Computed values

Calculations on WAlN2 (No. 156) with DFT-LDA yield a near-Fermi-level density of states (DOS, window half-width ≈ 0.2 eV) of 0.670 states/eV per atom and a ⟨v_F⟩ of 2.443 10⁵ m/s.
With r2SCAN meta-GGA, we obtain for W2MoC3 (P-6m2) a near-Fermi-level density of states (DOS, window half-width ≈ 0.2 eV) of 0.163 states/eV per atom, a Hill shear modulus of 277.5 GPa, a Young's modulus (Voigt–Reuss–Hill average) of 672.8 GPa, a C11 of 696.3 GPa, a C12 of 240.2 GPa and a C13 of 174.3 GPa.
With DFT (PBE), we obtain for β-brass (ZnCu) (Pm-3m) a near-Fermi-level density of states (DOS, window half-width ≈ 0.2 eV) of 0.252 states/eV per atom, a ⟨v_F⟩ of 12.85 10⁵ m/s, a Hill shear modulus of 33.29 GPa, a Young's modulus (Voigt–Reuss–Hill average) of 91.04 GPa, a C11 of 122.6 GPa and a C12 of 110.0 GPa. When it is measured, the shear modulus is 36.9 GPa (298 K, Hill average of single-crystal elastic constants, ultrasonic), the C11 is 127.9 GPa (beta-brass, single crystal, 298 K, ultrasonic pulsing) and the C12 is 109.7 GPa (single crystal). When ZnCu (bcc) is measured, the Young's modulus is 98.067 GPa (polycrystal).
With DFT (PBE), we obtain for hexagonal molybdenum monophosphide (at 8 GPa) a near-Fermi-level density of states (DOS, window half-width ≈ 0.2 eV) of 0.376 states/eV per atom, a ⟨v_F⟩ of 6.396 10⁵ m/s, a direction-averaged ω_p of 5.593 eV, a free-carrier plasma energy in the ab plane of 5.279 eV, a c-axis Drude plasma frequency of 6.172 eV and an orientationally averaged ρλ figure of merit of 10.98 10⁻¹⁶ Ω m².
With WC, we obtain for rock-salt lanthanum monosulphide (No. 225) (+2% biaxial strain parallel to (001)) a near-Fermi-level density of states (DOS, window half-width ≈ 0.2 eV) of 0.587 states/eV per atom and a ⟨v_F⟩ of 6.747 10⁵ m/s.
With DFT (PBE), we obtain for NbMo2 (No. 164) a near-Fermi-level density of states (DOS, window half-width ≈ 0.2 eV) of 0.539 states/eV per atom and a ⟨v_F⟩ of 7.559 10⁵ m/s.
With DFT (PBEsol), we obtain for Hf2CP (No. 166) a near-Fermi-level density of states (DOS, window half-width ≈ 0.2 eV) of 0.300 states/eV per atom, a ⟨v_F⟩ of 6.970 10⁵ m/s, a direction-averaged ω_p of 5.250 eV, a free-carrier plasma energy in the ab plane of 5.922 eV, a c-axis Drude plasma frequency of 3.540 eV and an orientationally averaged ρλ figure of merit of 12.84 10⁻¹⁶ Ω m².
With r2SCAN meta-GGA, we obtain for purple plague (gold dialuminide) (at 2.5 GPa) a near-Fermi-level density of states (DOS, window half-width ≈ 0.2 eV) of 0.290 states/eV per atom, a ⟨v_F⟩ of 11.24 10⁵ m/s, a direction-averaged ω_p of 7.744 eV and an orientationally averaged ρλ figure of merit of 10.10 10⁻¹⁶ Ω m².
With r2SCAN meta-GGA, we obtain for titanium(IV) selenide (No. 141) (remark: doubtful) a near-Fermi-level density of states (DOS, window half-width ≈ 0.2 eV) of 0.222 states/eV per atom.
Calculations on ZrWAlC (No. 187) with DFT (PBE) yield a near-Fermi-level density of states (DOS, window half-width ≈ 0.2 eV) of 0.563 states/eV per atom.
Calculations on YAuGe (No. 186) with r2SCAN meta-GGA (remark: doubtful) yield a near-Fermi-level density of states (DOS, window half-width ≈ 0.2 eV) of 0.126 states/eV per atom.
With r2SCAN meta-GGA, we obtain for TiNb2CN2 (P-6m2) a near-Fermi-level density of states (DOS, window half-width ≈ 0.2 eV) of 0.672 states/eV per atom, a Hill shear modulus of 159.1 GPa, a Young's modulus (Voigt–Reuss–Hill average) of 403.8 GPa, a C11 of 526.4 GPa, a C12 of 188.7 GPa and a C13 of 107.5 GPa.
Calculations on SrCuP (No. 194) with DFT (PBE) yield a near-Fermi-level density of states (DOS, window half-width ≈ 0.2 eV) of 0.114 states/eV per atom.
Calculations on PdAuSn (No. 139) with WC yield a near-Fermi-level density of states (DOS, window half-width ≈ 0.2 eV) of 0.451 states/eV per atom.
Calculations on C54 titanium disilicide (uniaxial [010] strain of +0.75%) with DFT-LDA yield a near-Fermi-level density of states (DOS, window half-width ≈ 0.2 eV) of 0.355 states/eV per atom, a ΔE vs. the undeformed cell of 0.802 meV atom⁻¹ and a uniaxial stress (tension positive) of 2.452 GPa.
Calculations on copper (-0.75% biaxial strain parallel to (001)) with DFT-LDA yield a near-Fermi-level density of states (DOS, window half-width ≈ 0.2 eV) of 0.276 states/eV per atom, a ⟨v_F⟩ of 11.50 10⁵ m/s, a direction-averaged ω_p of 9.535 eV, a free-carrier plasma energy in the ab plane of 9.531 eV, a c-axis Drude plasma frequency of 9.541 eV and an orientationally averaged ρλ figure of merit of 6.278 10⁻¹⁶ Ω m². Experimentally, unstrained Cu (Fm-3m) has a plasma energy of 8.9 eV, a plasma energy of 9 eV (approximate, Drude plasma energy) and a plasma energy of 9.3 eV (optical constants).
Calculations on TiTa2NbC4 (I-4m2) with r2SCAN+SOC yield a near-Fermi-level density of states (DOS, window half-width ≈ 0.2 eV) of 0.306 states/eV per atom.
With DFT (PBE), we obtain for hcp elemental magnesium (No. 194) (+1.5% biaxial strain parallel to (0001)) a near-Fermi-level density of states (DOS, window half-width ≈ 0.2 eV) of 0.430 states/eV per atom, a ⟨v_F⟩ of 9.507 10⁵ m/s, a direction-averaged ω_p of 7.828 eV, a free-carrier plasma energy in the ab plane of 7.668 eV, a c-axis Drude plasma frequency of 8.138 eV and an orientationally averaged ρλ figure of merit of 9.462 10⁻¹⁶ Ω m².
Calculations on Pt2Al3 (No. 164) with DFT (PBE) yield a near-Fermi-level density of states (DOS, window half-width ≈ 0.2 eV) of 0.182 states/eV per atom.
With DFT (PBEsol), we obtain for B2 cobalt monoaluminide (No. 221) a near-Fermi-level density of states (DOS, window half-width ≈ 0.2 eV) of 0.420 states/eV per atom, a ⟨v_F⟩ of 3.211 10⁵ m/s, a direction-averaged ω_p of 4.045 eV and an orientationally averaged ρλ figure of merit of 16.96 10⁻¹⁶ Ω m².
Calculations on Pb (Fm-3m) with WC yield a near-Fermi-level density of states (DOS, window half-width ≈ 0.2 eV) of 0.493 states/eV per atom and a ⟨v_F⟩ of 14.23 10⁵ m/s.
Calculations on TiNb2 (No. 164) (fixed TiW2 cell) with DFT (PBEsol) yield a near-Fermi-level density of states (DOS, window half-width ≈ 0.2 eV) of 1.304 states/eV per atom, a ⟨v_F⟩ of 2.939 10⁵ m/s, a Hill shear modulus of 45.24 GPa, a Young's modulus (Voigt–Reuss–Hill average) of 127.0 GPa, a C11 of 273.9 GPa and a C12 of 203.1 GPa.
Calculations on HfTaN2 (No. 187) (fixed HfMoN2 cell) with r2SCAN meta-GGA yield a near-Fermi-level density of states (DOS, window half-width ≈ 0.2 eV) of 0.283 states/eV per atom, a ⟨v_F⟩ of 5.250 10⁵ m/s, a direction-averaged ω_p of 4.487 eV, a free-carrier plasma energy in the ab plane of 3.853 eV, a c-axis Drude plasma frequency of 5.541 eV and an orientationally averaged ρλ figure of merit of 13.61 10⁻¹⁶ Ω m².
Calculations on AgLa (Pm-3m) with DFT-LDA yield a near-Fermi-level density of states (DOS, window half-width ≈ 0.2 eV) of 1.056 states/eV per atom, a ⟨v_F⟩ of 4.872 10⁵ m/s, a direction-averaged ω_p of 5.442 eV and an orientationally averaged ρλ figure of merit of 9.429 10⁻¹⁶ Ω m².
Calculations on AlB2-type NbB2 (P6/mmm) (at 4 GPa) with LDA (VWN)+SOC yield a near-Fermi-level density of states (DOS, window half-width ≈ 0.2 eV) of 0.337 states/eV per atom and a ⟨v_F⟩ of 8.311 10⁵ m/s.
Calculations on bcc elemental sodium (+1% biaxial strain parallel to (110)) with r2SCAN meta-GGA yield a near-Fermi-level density of states (DOS, window half-width ≈ 0.2 eV) of 0.443 states/eV per atom, a ⟨v_F⟩ of 11.20 10⁵ m/s, a direction-averaged ω_p of 6.080 eV, an orientationally averaged ρλ figure of merit of 14.43 10⁻¹⁶ Ω m², a ΔE vs. the undeformed cell of 0.065 meV atom⁻¹ and a mean in-plane stress σ_∥ (positive = tensile) of 0.081 GPa. As measured, unstrained Na (bcc, Im-3m) has a plasma energy of 5.71 eV (optical).
With r2SCAN meta-GGA, we obtain for VPd2 (Immm) a near-Fermi-level density of states (DOS, window half-width ≈ 0.2 eV) of 0.786 states/eV per atom and a ⟨v_F⟩ of 4.239 10⁵ m/s.
Calculations on B1 zirconium(IV) carbide (at 12 GPa) with DFT (PBE) yield a near-Fermi-level density of states (DOS, window half-width ≈ 0.2 eV) of 0.149 states/eV per atom.
Calculations on NbMoN2 (No. 44) (fixed WMoN2 cell) with DFT (PBEsol) yield a near-Fermi-level density of states (DOS, window half-width ≈ 0.2 eV) of 0.343 states/eV per atom, a ⟨v_F⟩ of 5.355 10⁵ m/s, a direction-averaged ω_p of 5.232 eV and an orientationally averaged ρλ figure of merit of 10.29 10⁻¹⁶ Ω m².
Calculations on L12 ScGa3 (fixed ScAl3 cell) with DFT (PBE) yield a near-Fermi-level density of states (DOS, window half-width ≈ 0.2 eV) of 0.419 states/eV per atom and a ⟨v_F⟩ of 6.951 10⁵ m/s.
With r2SCAN meta-GGA, we obtain for Ni3In2S2 shandite a near-Fermi-level density of states (DOS, window half-width ≈ 0.2 eV) of 0.404 states/eV per atom.
Calculations on infinite-layer CaCuO2 (at 5 GPa) with DFT (PBE) yield a near-Fermi-level density of states (DOS, window half-width ≈ 0.2 eV) of 0.172 states/eV per atom and a ⟨v_F⟩ of 6.759 10⁵ m/s.